First-principles data

Q: What does r2SCAN give for Ir at the Ta position (IrTa) (3-fold site) in trigonal Ba5 O15 Ta4 (P3̄m1) (substitution level 1/4)?
A: The a-axis lattice constant is 5.775 Å, the lattice parameter c is 11.81 Å, the average distance from the impurity site to the 3 nearest atoms is 1.885 Å and the lattice volume change on a per-atom basis is -1.155 %.

Q: What does LDA give for Mn at the Ir position (MnIr) in cubic H6 Ir1 Na1 Pb1 (F4̄3m) (substitution level 1/4)?
A: The total magnetic moment per cell is 2 Bohr magnetons and the largest atomic spin magnetic moment is 1.834 Bohr magnetons.